Computed values

Q: What does DD-PBE0 on HSE06 geometries give for N on B's site next to N on B's site in h-BN [P63/mmc] (at the measured lattice, charge -1, spin 1/2, about C1 symmetry, nucleus: N with 2 B at 1.42 to 1.44 Å and 1 N at 1.46 Å, 4.13 Å from the atom with the most spin) (remark: a lower, rearranged state exists)?
A: The isotropic ¹⁴N hfcc is 8.54 MHz, the axial part b of the ¹⁴N hyperfine interaction (A∥ = a_iso + 2b) is 0.74 MHz, the ¹⁴N nuclear quadrupole coupling constant is 4.23 MHz and the net unpaired spin inside the atomic Voronoi polyhedron is 0.013 electrons.

Task: estimate the r2SCAN on HSE06 geometries result for a complex of hydrogen at an interstitial site and calcium on the aluminum site in wurtzite aluminium nitride [P63mc] (charge -1, spin 1/2, about Cs symmetry, nucleus: N with 4 Al at 1.88 to 1.92 Å, 2.16 Å from the atom with the most spin) (remark: this charge is never the stable one; in a test radical the isotropic part was over 25% off the all-electron value).
Answer: isotropic ¹⁴N hfcc 10.9 MHz and axial part b of the ¹⁴N hyperfine interaction (A∥ = a_iso + 2b) 2.80 MHz

Q: What does hybrid DFT (HSE06) give for a complex of a nitrogen interstitial and iron on the gallium site in α-gallium mononitride (charge +2, spin 2, about C1 symmetry, nucleus: N with 1 N at 1.18 Å, 1 Fe at 2.04 Å and 1 Ga at 2.24 Å, part of the defect, 2.04 Å from the atom with the most spin) (remark: may be spin-contaminated)?
A: The isotropic ¹⁴N hfcc is 2.51 MHz, the axial part b of the ¹⁴N hyperfine interaction (A∥ = a_iso + 2b) is -2.79 MHz, the ¹⁴N nuclear quadrupole coupling constant is 4.09 MHz, the η_EFG is 0.40, the net unpaired spin inside the atomic Voronoi polyhedron is -0.201 electrons and the PAW-sphere p spin population of the atom is -0.143 electrons.